First-principles data

Ag8Ga7AlO16 in C2/m by r2SCANh → net spin moment 0.00 μ_B/atom
Ge2 Ho2 Rh1 (001) in C2/m by r2SCAN → work function 3.57 eV
CsTaI6 in C2/c, (11-1) surface by the study of adsorption in HSE06+D4 (starting from r2SCAN+rVV10's structures) → ΔE_ads(CO) at the HSE06-D4 level -0.26 eV
Ba2 Ge1 Se2 Te2 (10-1) in P2_1/m by r2SCAN+rVV10 → surface energy 0.31 J m-2
Sr7Al12TaO24Se2 in P1 by r2SCAN → ρ 3.46 g/cm³, energy above the lowest-energy combination of other phases 111 meV atom⁻¹, cohesive energy (E_coh) 6.07 eV atom⁻¹
Be1 Te2 Zn1 in I-42d by HSE06 → theoretical minimum direct band gap 2.84 eV, theoretical band-gap energy (incl. SOC) 2.46 eV, ρ 5.38 g/cm³, energy above the lowest-energy combination of other phases 11 meV atom⁻¹
bismuth scandate in C2/c by G0W0 with spin-orbit coupling → theoretical band-gap energy 3.96 eV
Ba1 Na1 Sn1 in Pnma by r2SCAN+rVV10 → ΔHf -0.49 eV atom⁻¹